Simulation summary

hydroxyl-covered (0001) face of alpha-Al2O3 bearing 15.3 bridged OH groups per square nanometre, Al atom (in AlCl2; bonded to 2 Cl, and to 3 O of the surface) of the adsorbed product of the step O-H* + AlCl3 → O-AlCl2* + HCl, surface coverage 0.73 nm⁻²; r²SCAN ΔSCF on r²SCAN+rVV10 geometries (remark: not checked against measurements; the product may have lower forms); Al 2p3/2 BE shift from Al with 3 bonded Cl neighbors in AlCl3 vapor -3.96 eV; initial-state term of ΔEB(Al 2p3/2) relative to Al attached to 3 Cl in AlCl3 gas -2.99 eV; final-state effect on the Al 2p3/2 core-electron binding energy shift from Al bonded to 3 Cl in gaseous AlCl3 -0.97 eV
β-silicon nitride, iridium replacing silicon, charge +1, atom: N with 2 Si at 1.74 to 1.76 Å and 1 Ir at 1.84 Å, 1.8 Å from the defect; r²SCAN ΔSCF (remark: such values missed their lab check); ΔEB(N 1s) relative to the same site in the perfect lattice 1.28 eV; ΔEB(N 1s) relative to the perfect-crystal N site average 0.98 eV; initial-state N 1s binding-energy shift with respect to the corresponding site in the pristine crystal 2.27 eV; screening contribution to the N 1s binding-energy shift with respect to the corresponding site in the pristine crystal -0.99 eV